Formula  Symmetry  System  Functional  Result
wurtzite AlN  P63mc, no. 186  Hf substitutional on Al complexed with a Li substitutional on Al, charge +1, spin 1, about Cs symmetry, nucleus: N with 4 Al at 1.87 to 1.90 Å, 2.91 Å from the atom with the most spin, mean of 2 alike  hybrid DFT (HSE06)  a_iso(¹⁴N) 1.63 MHz; axial part b of the ¹⁴N hyperfine interaction (A∥ = a_iso + 2b) 1.36 MHz; quadrupolar coupling constant CQ for nitrogen-14 0.17 MHz; asymmetry parameter η 0.37; site spin magnetisation (Voronoi-cell integration) 0.046 electrons; s contribution to the site's PAW-sphere spin magnetisation 0.002 electrons
h-BN  P63/mmc  C on B's site next to C on B's site, at the measured lattice, charge +1, spin 1/2, about C2v symmetry, nucleus: N with 2 C at 1.39 Å and 1 B at 1.52 Å, 1.39 Å from the atom with the most spin  hybrid DFT (HSE06)  a_iso(¹⁴N) -13.1 MHz; axial part b of the ¹⁴N hyperfine interaction (A∥ = a_iso + 2b) -3.25 MHz; quadrupolar coupling constant CQ for nitrogen-14 2.38 MHz; asymmetry parameter η 0.60; site spin magnetisation (Voronoi-cell integration) -0.042 electrons; s contribution to the site's PAW-sphere spin magnetisation -0.006 electrons
wurtzite GaN  P63mc  In on Ga's site next to Mn on Ga's site, charge +2, spin 1, about C1 symmetry, nucleus: N with 1 Mn at 1.82 Å and 3 Ga at 2.04 Å, 1.82 Å from the atom with the most spin, mean of 2 alike  DD-PBE0 on HSE06 geometries  a_iso(¹⁴N) -2.41 MHz; axial part b of the ¹⁴N hyperfine interaction (A∥ = a_iso + 2b) -2.05 MHz; quadrupolar coupling constant CQ for nitrogen-14 1.18 MHz; site spin magnetisation (Voronoi-cell integration) -0.039 electrons